First-principles data

- SiC in P63mc, double Shockley stacking fault (6,2) on (0001), 4H polytype, Zhdanov numbers counted towards the Si face, under 2% tensile biaxial strain in the plane: HSE06 on r²SCAN geometries electron potential-energy step across the fault, towards the cation face -0.300 eV
- ZnS in P6_3mc, No. 186, cubic stacking inclusion, four layers thick, on (0001), both interfaces combined: LDA on r²SCAN geometries electron potential-energy step across the fault, towards the cation face -0.014 eV